DFT results

[r2SCAN-D4//ωB97X-D3(BJ)] the product complex of the gas-phase protolysis Rh(acac)(cod) + HI → Rh(cod)I + Hacac, singlet; Hacac: acetylacetone (enol), acac: acetylacetonate, cod: 1,5-cyclooctadiene (remark: not checked against measurements): enthalpy at 298 K relative to the separated reactants = -67.1 kJ/mol